Simulation summary

1. a Ga dangling bond (backed by two Sb and one O) near the interface of Al2O3 on Ga-terminated GaSb(001), 0.2 Å into the GaSb from interface 1, the upper cation-terminated (001) face of GaSb against Al2O3, total charge +1, reaction: Ga-H + H on an anion → bare Ga + H2: r2SCAN (remark: one path at one site in one model; the reactants have a lower arrangement; not checked against measurements) E_initial w.r.t. isolated dangling bond (q = 0) + H2(g) + hole at the GaSb VB edge 0.07 eV